{"formula": "a-SiO2 with a surface OH coverage of 4.1 per nm²", "case": "reaction O-[C5H13O2Si]* + HfCp(NMe2)3 → O-Hf(C5H5)(NMe2)2* + [C5H13O2Si]NMe2 (HfCp(NMe2)3 = (cyclopentadienyl)tris(dimethylamido)hafnium) at a full inhibitor layer of trimethoxy(propyl)silane (bound by Si(nPr)(OMe)3 + H* → SiC5H13O2* + CH4O; 2.8 per nm²), surface cell area 1.45 nm², p = 10 Pa", "xc": "transition-state theory on ωB97M-V//r²SCAN+rVV10", "remark": "not checked against measurements; from a constrained structure, not a true saddle; one patch of a glass that a learned potential made; the slab has a lower form; with estimated vibrations", "log10 of the surface reaction rate constant relative to the adsorbed state, k in s⁻¹, T = 250 °C": -27.5}